DFT results

1. BaMgSnS4 [Ama2]: r²SCAN+rVV10 enthalpy of formation -1.4 eV atom⁻¹